{"formula": "La2Ag2O5", "sg": "C2/m, monoclinic", "case": "pressure: 8 GPa", "xc": "PET-OMAD-S (machine-learned potential)", "lowest optical phonon at the zone centre (negative if imaginary) [cm⁻¹]": 70.50}